DFT results

| Crystal | System | Functional | Remark | Barrier height for polarization switching [meV per formula unit] |
|---|---|---|---|---|
| wurtzite ZnO with Cd on 41.7% of the cation sites | stress-free, one quasi-random Zn28Cd20O48 cell, lowest unconstrained path found for polarization reversal in 48 formula units | HSE06 on r²SCAN+rVV10 geometries | not checked against measurements | 47.3 |